{"formula": "TiNb10", "sg": "No. 12", "case": "(0 0 1) slab, 18.5 Å thick film", "xc": "DFT (r2SCAN)", "surface energy [J/m²]": 2.54}
{"formula": "NiWP2", "sg": "P63/mmc", "xc": "HSEsol", "calculated band gap [eV]": 0.00}
{"formula": "Ba2LaRuO6", "sg": "No. 148", "case": "Cl at the O position, site fraction 1/18", "xc": "r²SCAN+D3(BJ)", "remark": "not the ground state; doubtful: it includes the strain energy of another functional's geometry", "substitution energy [eV]": 1.36}
{"formula": "La5GaTe8", "sg": "No. 82", "case": "Y at the La position (site 2 of 2), site fraction 1/10", "xc": "r²SCAN+SOC", "remark": "doubtful: it includes the strain energy of another functional's geometry", "substitution energy [eV]": 0.76}
{"formula": "stannite Cu2CdSnTe4", "case": "I at the Te position, site fraction 1/16", "xc": "DFT-LDA", "remark": "doubtful: it includes the strain energy of another functional's geometry", "substitution energy [eV]": -0.02}
{"formula": "Sr2CaIr", "sg": "No. 62", "case": "neutral Xe interstitial, 32-atom host supercell", "xc": "OFR2", "density of states within about 0.4 eV of the Fermi level [states/eV per atom]": 0.558}
{"formula": "Pd3S4", "sg": "No. 227", "case": "Cl at the S position, site fraction 1/32", "xc": "DFT (PBEsol)", "density of states within about 0.4 eV of the Fermi level [states/eV per atom]": 0.458}
{"formula": "W5Mo7", "sg": "C2/m", "case": "Nb substituting for W (next to 6 Mo and 2 W), 1 in 15", "xc": "DFT (r2SCAN)", "substitution energy [eV]": -0.41}
{"formula": "Zr2AlSi2", "sg": "No. 71", "case": "(1 0 0) slab, 3.9 Å thick film", "xc": "DFT (PBEsol)", "surface energy [J/m²]": 1.91}
{"formula": "MgRhSb", "sg": "No. 216", "case": "Sn at the Mg position, site fraction 1/8", "xc": "r²SCAN+D3(BJ)", "density of states within about 0.4 eV of the Fermi level [states/eV per atom]": 0.526}
{"formula": "MnNi5", "sg": "No. 65", "case": "(0 1 0) slab, 10.5 Å thick film", "xc": "DFT-LDA", "density of states within about 0.2 eV of the Fermi level [states/eV per atom]": 1.641, "spin polarisation near the Fermi level [%]": -2.66, "largest spin moment on one atom [μB]": 2.538}
{"formula": "TaIr5", "sg": "No. 65", "case": "neutral Ta monovacancy, 36-atom host supercell", "xc": "hybrid DFT (HSE06)", "density of states within about 0.4 eV of the Fermi level [states/eV per atom]": 0.547}